ZnGeO2 (space group P4/nmm)
functional: DFT (r2SCAN)
formation energy: -1.10 eV/atom

Ta4WS8 (space group P-3m1)
functional: DFT (PBE)
remark: doubtful: it includes the strain energy of another functional's geometry
formation energy: -0.92 eV/atom

VNiP (space group F-43m)
functional: DFT (PBE)
formation energy: -0.32 eV/atom

monoclinic silver aluminum selenide (AgAlSe2) (space group Pm, no. 6)
functional: DFT (r2SCAN)
remark: doubtful: it includes the strain energy of another functional's geometry
formation energy: -0.27 eV/atom

orthorhombic Al3PSb2 (space group Imm2, no. 44)
functional: DFT (LDA)
formation energy: -0.27 eV/atom

trigonal Pb4Ta4C5Ge3 (space group P3m1, no. 156)
functional: DFT (LDA)
remark: doubtful: it includes the strain energy of another functional's geometry
formation energy: 0.86 eV/atom

SnPb2Ge3 (space group I-4m2)
functional: DFT (LDA)
remark: doubtful: it includes the strain energy of another functional's geometry
formation energy: 0.19 eV/atom

tetragonal WHfSe5 (space group I4mm, no. 107)
functional: DFT (PBE)
formation energy: -0.23 eV/atom

monoclinic ZrNbO4 (space group Pc, no. 7)
functional: DFT (PBEsol)
formation energy: -3.04 eV/atom

Ru4Ge3C (space group R3)
functional: PET-OMat-S (machine-learned potential)
formation energy: 0.05 eV/atom

monoclinic Fe2Zn4Ca11As12 (space group C2/m, no. 12)
functional: DFT (PBE)
formation energy: -0.87 eV/atom

hexagonal Pt4GeSi (space group P-6m2, no. 187)
functional: PET-OMat-S (machine-learned potential)
formation energy: -0.35 eV/atom

rhombohedral SnGeTe2 (space group R-3m, no. 166)
functional: DFT (r2SCAN)
formation energy: -0.12 eV/atom

rhombohedral SnRu2CaO6 (space group R32, no. 155)
functional: MACE-MPA-0 (machine-learned potential)
formation energy: -1.48 eV/atom

orthorhombic AlIn3Au2 (space group Cmmm, no. 65)
functional: DFT (PBE)
remark: doubtful: it includes the strain energy of another functional's geometry
formation energy: -0.24 eV/atom

trigonal TiTaVC3 (space group P3m1, no. 156)
functional: DFT (PBE)
remark: doubtful: it includes the strain energy of another functional's geometry
formation energy: -0.69 eV/atom

layered perovskite MoSr2O4 (space group I4/mmm, no. 139)
functional: DFT (r2SCAN)
remark: doubtful: it includes the strain energy of another functional's geometry
formation energy: -2.72 eV/atom

rhombohedral AlAuHgO4 (space group R3m, no. 160)
functional: WC
remark: doubtful: it includes the strain energy of another functional's geometry
formation energy: -1.06 eV/atom

rhombohedral AlBe (space group R-3m, no. 166)
functional: MACE-MPA-0 (machine-learned potential)
formation energy: 0.28 eV/atom

monoclinic MoTi3Si4 (space group Pm, no. 6)
functional: DFT (PBEsol)
remark: doubtful: it includes the strain energy of another functional's geometry
formation energy: -0.70 eV/atom

orthorhombic GaIn2As3 (space group Imm2, no. 44)
functional: DFT (PBEsol)
formation energy: -0.22 eV/atom

monoclinic Ti2HfO6 (space group C2, no. 5)
functional: DFT (PBEsol)
formation energy: -3.12 eV/atom

orthorhombic Cd2SnF6 (space group Cmmm, no. 65)
functional: DFT (PBE)
formation energy: -2.19 eV/atom

SnGeO4 (space group P-421m)
functional: DFT (r2SCAN)
formation energy: -1.84 eV/atom

Mg2GeSiN4 (space group P21)
functional: DFT (PBEsol)
formation energy: -1.02 eV/atom

monoclinic Sn2SiC3 (space group Cm, no. 8)
functional: PET-OMat-S (machine-learned potential)
formation energy: 0.48 eV/atom

CaCu5-type Cu5La (space group P6/mmm, no. 191)
functional: PET-OMat-S (machine-learned potential)
formation energy: -0.16 eV/atom
experiment: formation enthalpy = -75.7 kJ/mol, or -0.131 eV/atom (298 K)

tetragonal HgZnS2 (space group P-4m2, no. 115)
functional: PET-MAD-S 1.6+D3(BJ) (machine-learned potential)
formation energy: -0.65 eV/atom

theta-dinickel silicide (space group P63/mmc, no. 194)
functional: DFT (r2SCAN)
formation energy: -0.49 eV/atom
experiment: Ni2Si (Pnma): formation enthalpy = -132 kJ/mol

β-quartz germanium dioxide
functional: DFT (PBEsol)
formation energy: -1.61 eV/atom
experiment: GeO2 (phase not stated): formation enthalpy = -580 kJ/mol (298 K)

trigonal Hg2SnSe2Te (space group P3m1, no. 156)
functional: DFT (LDA)
formation energy: -0.20 eV/atom

SrTiO3 (space group R3m)
functional: DFT (PBE)
remark: doubtful: it includes the strain energy of another functional's geometry
formation energy: -3.13 eV/atom
experiment: SrTiO3 (perovskite, Pm-3m): formation enthalpy = -397 kcal/mol (298 K)